With HSE06 on r2SCAN geometries, we obtain for heavily zirconium-doped β-Ga2O3 (C2/m) with dopants occupying 8.33% of the gallium sites (3.2×10²¹ atoms/cm³) (dopants: neutral and periodic, site neighbors: 6 O, lattice: undoped r2SCAN, SOC: off) (remark: this method missed its lab check) a calculated change in the band gap (undoped host with as many electrons in jellium) of -0.297 eV, a rise of the absorption edge (undoped host with as many electrons in jellium) of 1.768 eV, an optical effective mass (undoped host with as many electrons in jellium) of 0.539 m_e and a unscreened plasma energy (undoped host with as many electrons in jellium) of 2.85 eV.